First-principles data

YMg$_{2}$(001) in I4$_{1}$/amd, No. 141, thickness t = 13.8 Å by LDA → density of states within about 0.2 eV of the Fermi level 1.207 states/eV per atom
NiRh$_{4}$La$_{2}$As$_{3}$ in C222, No. 21, point defect Pb$_{\mathrm{As}}$ (4-fold site), 1 of 9 replaced by r2SCAN → lattice constant a 5.982 Å, lattice constant b 5.969 Å, lattice constant c 10.32 Å, mean distance from the doped site to its 4 nearest neighbours 2.672 Å, change in volume per atom 1.827 %
Pd$_{2}$Co$_{8}$Fe$_{3}$ in C2/m, No. 12 by r2SCAN → density of states within about 0.4 eV of the Fermi level 0.730 states/eV per atom, spin polarisation near the Fermi level -65.89 %, largest spin moment on one atom 3.037 μB
MnSb$_{4}$Se$_{7}$ in C2/m, No. 12, point defect v$_{\mathrm{Sb}}^{×}$ (6-fold site), periodic cell with 36 atoms by r²SCAN+rVV10 (remark: not the ground state; doubtful: the moment doesn't fit the electron count, so bands are partly filled on this k-mesh) → net spin moment of the cell 12.5 μB, largest spin moment on one atom 4.205 μB